First-principles data

1. NiRuIrPt intermetallic (P4mm): r2SCAN meta-GGA Ru quadrupolar coupling constant CQ (absolute value) 13.3 MHz, highest ν_NQR(Ru) 4.00 MHz
2. ScZrFeRh intermetallic (P4mm): r2SCAN meta-GGA Zr quadrupolar coupling constant CQ (absolute value) 1.72 MHz, highest ν_NQR(Zr) 0.480 MHz, EFG Vzz (Fe) 1.38 ×10²¹ V/m², ηQ(Fe) 0.23, EFG Vzz (Rh) 1.57 ×10²¹ V/m², ηQ(Rh) 0.53